Computed values

Al3Sc (space group Pm-3m), L1_2 structure, uniaxial tension along [210], all other stress components relaxed / DFT-r2SCAN / lateral strain ε_lat normal to the plane containing the load axis and [001] at 15% longitudinal tensile strain -1.7 % / lateral strain ε_lat normal to the plane containing the load axis and [001] at 17.5% longitudinal tensile strain -1.7 % / lateral strain ε_lat normal to the plane containing the load axis and [001] at 18.8% longitudinal tensile strain -1.7 % / lateral strain ε_lat normal to the plane containing the load axis and [001] at 20% longitudinal tensile strain -1.3 %
Ge-O bond breaking by HF(aq) in GeO2 modeled as a Ge(OGeH3)2(OH)-OGeH3 cluster, associative pathway, 3 additional explicit waters, etchant concentration 1 mol/L / r²SCAN-D4/SMD//B3LYP-D4 (remark: this method missed its lab check) / Gibbs free energy barrier at 25 °C (largest rise from the reactants or any preceding minimum) 34.9 kJ mol⁻¹ / log10 of the Eyring rate constant per bond (s⁻¹) at 25 °C and 1 M etchant 6.7
amorphous GaZnO_x (Ga/Zn = 1/1), O atom (bonded to 2 Ga and 1 Zn; 3.24 Å from the defect) at interstitial H (charge +1; as a hydroxyl; nearest metals Ga at 2.4 Å, Ga at 2.5 Å, Ga at 2.6 Å, Zn at 2.9 Å and Zn at 3.1 Å) / DFT-r2SCAN (remark: not checked against measurements; a learned potential made the glass; includes a lasting rearrangement of the glass; without the cell's charged background, about 0.2 eV higher per unit of positive charge; with the core hole its sign may differ) / O 1s binding energy shift in the initial-state approximation, relative to the O mean in the pristine film 0.51 eV / O 1s binding energy shift in the initial-state approximation, relative to the same atom without the defect -0.04 eV
Mo3Al (space group Pm-3n), B trapped at a vacancy of Al, B next to 12 Mo / DFT-r2SCAN (remark: rough, from a coarse k-mesh) / Ω_rel -7.2 Å3